{"compound": "amorphous HfO2 surface with an OH density of 6.7 nm⁻²", "system": "(cyclopentadienyl)trimethoxohafnium adsorbed on a full inhibitor layer of aniline (bound by aniline + OH* → C6H6N* + H2O; 4.2 per nm²), less one molecule per cell,, A = 1.19 nm² per cell", "method": "r²SCAN+rVV10", "remark": "not checked against measurements; it binds more strongly between the inhibitors; one patch of a glass that a learned potential made", "molecular adsorption energy (negative if bound) [eV]": -0.98}
{"compound": "bare cubic-phase TaN(100) with a distortion", "system": "MoCl5 adsorbed on a full inhibitor layer of bis(dimethylamino)dimethylsilane (bound by SiMe2(NMe2)2 → SiC4H12N* + C2H6N*; 1.3 per nm²), A = 1.54 nm² per cell", "method": "r²SCAN+rVV10", "remark": "not checked against measurements; its electronic state is in doubt; the ideal slab's distortion is peculiar to this cell", "molecular adsorption energy (negative if bound) [eV]": -6.14}
{"compound": "clean W(110)", "system": "(cyclopentadienyl)tris(dimethylamido)zirconium adsorbed on a full inhibitor layer of butanethiol (bound by BuSH → C4H9S* + ½ H2; 6.1 per nm²), A = 1.48 nm² per cell", "method": "optB88-vdW//r²SCAN+rVV10", "remark": "not checked against measurements", "molecular adsorption energy (negative if bound) [eV]": -0.69}
{"compound": "bare Pt(111)", "system": "HfCl4 adsorbed on a full inhibitor layer of butanal (bound by butanal → C4H7O* + ½ H2; 5.4 per nm²), 1.67 nm² cell", "method": "r²SCAN+rVV10", "remark": "not checked against measurements; the adsorbed precursor has a lower state, perhaps behind a barrier; the reference layer relaxed to a lower form", "molecular adsorption energy (negative if bound) [eV]": -0.40}
{"compound": "NH2/NH-terminated amorphous Si3N4 (4.3 NH2/nm², 4.3 NH/nm²)", "system": "bis(ethylcyclopentadienyl)ruthenium adsorbed on a full inhibitor layer of octylphosphonic acid (bound by OctPO3H2 + NH2* → PC8H18O3* + NH3; 4.3 per nm²), less one molecule per cell,, A = 1.16 nm² per cell", "method": "optB88-vdW//r²SCAN+rVV10", "remark": "not checked against measurements; one patch of a glass that a learned potential made; the reference layer relaxed to a lower form; the slab has a lower form", "molecular adsorption energy (negative if bound) [eV]": -0.86}
{"compound": "clean Ru(0001)", "system": "tetrakis(dimethylamido)hafnium adsorbed on a full inhibitor layer of butyltrihydroxysilane (bound by Si(nBu)(OH)3 → SiC4H11O3* + ½ H2; 5.1 per nm²), less one molecule per cell,, A = 1.57 nm² per cell", "method": "optB88-vdW//r²SCAN+rVV10", "remark": "not checked against measurements; the reference layer relaxed to a lower form", "molecular adsorption energy (negative if bound) [eV]": -0.84}
{"compound": "clean Mo(110)", "system": "MoCl5 adsorbed on a full inhibitor layer of iodoethane (bound by EtI → C2H5* + I*; 2.6 per nm²), A = 1.54 nm² per cell", "method": "rev-vdW-DF2//r²SCAN+rVV10", "remark": "not checked against measurements; the inhibitors move aside, over an unknown barrier", "molecular adsorption energy (negative if bound) [eV]": -3.84}
{"compound": "amorphous SiO2 with 4.1 OH per nm²", "system": "HfCl4 adsorbed on a full inhibitor layer of benzoic acid (bound by PhCOOH + OH* → C7H5O2* + H2O; 3.4 per nm²), less one molecule per cell,, 1.45 nm² cell", "method": "rev-vdW-DF2//r²SCAN+rVV10", "remark": "not checked against measurements; one patch of a glass that a learned potential made; the slab has a lower form", "molecular adsorption energy (negative if bound) [eV]": -1.36}